DFT results

With harmonic transition-state theory on rev-vdW-DF2, we obtain for the reaction Ir(Cp)* → Ir(cyclo[CCHCHCHCH])* + H* on Ir(111) (remark: this method missed its lab check on barriers; an adsorbate's ring lies on the surface, and has nearly left its metal) a log10(k_rev/s⁻¹) at 300 °C, per site at unit coverages of 6.3.
Calculations on the reaction N₂H₄* + I* → NH₂NH* + HI* on Mo(110) precovered with 5.3 I per nm² (1.12 nm² surface supercell) with harmonic transition-state theory on r²SCAN+rVV10//rev-vdW-DF2 (remark: the same calculation in rev-vdW-DF2 missed its lab check on clean surfaces' barriers; the barrier may be too high, as the path starts above the reactants' lowest state) yield a log10(k_rev/s⁻¹) at 300 °C, per site at unit coverages of 4.3.
Calculations on the reaction Rh(EtCp)(cod)* + O* → Rh(cod)* + cyclo[C(CH2CH3)CH(O)CHCHCH]* on Rh(100) (cod: 1,5-cyclooctadiene) with harmonic transition-state theory on optB88-vdW//rev-vdW-DF2 (remark: the same calculation in rev-vdW-DF2 missed its lab check on barriers; only an estimate, as no saddle converged) yield a log10(k_rev/s⁻¹) at 300 °C, per site at unit coverages of -8.0.
With harmonic transition-state theory on RPBE//rev-vdW-DF2, we obtain for the reaction Ni(CO)4* → Ni(CO)3* + CO* on Al/Ni-terminated NiAl(110) (remark: no saddle was found on the path) a log10(k_rev/s⁻¹) at 300 °C, per site at unit coverages of 9.0 and a log10 of the reaction probability per incident gas molecule at 300 °C of -1.1.